[B2GP-PLYP-D3(BJ)//ωB97X-D3(BJ)] gas-phase dissociative ionization e⁻ + SiCl2(NHtBu) → SiCl2⁺ + NHtBu + 2 e⁻ (remark: not checked against measurements): thermodynamic threshold (T = 0 K) = 12.12 eV
[RPBE on rescaled r²SCAN geometries] W [Im-3m, cubic], suspended 1.04 nm diameter [110]-oriented nanowire, 24 atoms per period: electronic density of states at the Fermi energy, N(E_F) = 0.881 states/(eV atom)
[ωB97M-V//PBE0-D3(BJ)] gaseous RhCl(CO)2: spin multiplicity 2S+1 of the electronic ground state = 1
[r²SCAN] amorphous oxide with a metal composition of In:Ga:Zn = 5:1:6, In atom (bonded to 5 O; 3.91 Å from the defect) at an O vacancy holding one H (charge +1; as H on metal; the missing O was bonded to 2 In and 2 Zn; nearest metals Zn at 1.9 Å, In at 2.0 Å, In at 2.2 Å, Zn at 2.4 Å and Zn at 3.0 Å) (remark: not checked against measurements; a learned potential made the glass; without the cell's charged background, about 0.2 eV higher per unit of positive charge; with the core hole its sign may differ): In 1s binding energy shift in the initial-state approximation, relative to the In mean in the pristine film = 0.39 eV, In 1s BE shift (initial state only, same atom, defective minus pristine) = -0.02 eV
[a mean-field microkinetic model on r²SCAN+rVV10//rev-vdW-DF2 (worse than guessing on published processes)] three-pulse thermal ALD process for NiSi2 with NiCl2 first, SiHCl3 second and H2 third on Si-terminated NiSi2(111), doses: 10 Pa for 2 s then 100 Pa for 10 s then 100 Pa for 10 s, with 5 s purges (remark: this model missed its lab check; growth from the precursor alone may be false; some by-products' volatility is assumed; saturation is unsure, as dense layers rebuild the surface; self-limited growth, off the film's composition; the amount may depend on the film's assumed reach): net growth per cycle (GPC) of Ni at 400 °C = 8.0 atoms/nm², net growth per cycle (GPC) of Si at 400 °C = 4.3 atoms/nm²
[transition-state theory on HSE06-D3(BJ)//r²SCAN+rVV10 with a ωB97M-V cluster correction] otherwise H-covered Si(001)-2×1, reaction SiHCl3(g) → SiCl3* + H* (dissociative adsorption) at the two atoms of one dimer (bare Si and bare Si), 2.36 nm² cell (remark: r2SCAN+rVV10 missed its lab check on barriers): log10 k_ads→TS (k in s⁻¹) at 800 °C = 9.9, log10 k_ads→TS (k in s⁻¹) at 1000 °C = 10.2
[optB88-vdW//rev-vdW-DF2] Ir(C2H4)2Cp adsorbed on Al/Ir-terminated IrAl(110) (remark: the same calculation in rev-vdW-DF2 missed its lab check on binding energies): free energy of adsorption with harmonic vibrational contributions at 200 °C and 10 Pa = 0.64 eV, free energy of adsorption with harmonic vibrational contributions at 300 °C and 10 Pa = 0.92 eV, free energy of adsorption with harmonic vibrational contributions at 400 °C and 10 Pa = 1.18 eV
[ωB97X-D3(BJ)] gaseous GaF(NH2), name: amidofluorogallium: E_ZPE = 0.724 eV, lowest harmonic vibrational frequency = 174 cm^-1, maximum harmonic vibrational wavenumber = 3699 cm^-1